HSE06 on r2SCAN geometries predicts that a Ga atom (bonded to 4 O; 3.20 Å from the defect) at interstitial H (charge -1; as H on metal; nearest metals In at 1.9 Å, In at 2.1 Å, In at 2.8 Å, In at 2.8 Å and Zn at 2.9 Å) in low-density a-InGaZnO4 (ρ = 4.75 g/cm³) (remark: such values missed their lab check; a learned potential made the glass; the structure isn't a minimum in HSE06; usually not the lowest form at this charge) has a C_Q(⁷¹Ga) of 20.8 MHz.